Calculated properties

We ran HSE06 on a gallium vacancy defect adjacent to tin on the gallium site (Vac(Ga)–Sn(Ga)) in zinc-blende GaAs (charge 0, spin 1, about Cs symmetry, nucleus: As with 4 Ga at 2.45 to 2.48 Å, 6.84 Å from the atom with the most spin, mean of 2 alike) (remark: probably depends on the cell's size; the isotropic part lacks core polarization; in a test radical the isotropic part was over 25% off the all-electron value) and found that its Fermi contact hyperfine constant of ⁷⁵As is 6.43 MHz and its axial hyperfine interaction parameter b for ⁷⁵As (where A∥ = a + 2b) is 8.72 MHz.